a-In-Ga-O (cation ratio In:Ga = 3:1), In atom (neighbours O at 2.07, 2.12, 2.17, 2.27 and 2.30 Å; nearest metal Ga at 3.10 Å; 4.79 Å from the defect) at an O vacancy (charge +1; the missing O was bonded to 2 In and 1 Ga; nearest metals Ga at 1.8 Å, In at 2.5 Å, In at 2.6 Å, Ga at 2.9 Å and In at 3.6 Å) | HSE06 on r2SCAN geometries (remark: a learned potential made the glass; it may ionize in a larger cell; this form is never the stable one in HSE06) | l = 0 component of the spin population in the atom's PAW augmentation sphere 0.002 electrons | p-electron spin moment of the atom within its PAW sphere 0.001 electrons | n$_{d}$↑ − n$_{d}$↓ in the atom's PAW sphere 0.001 electrons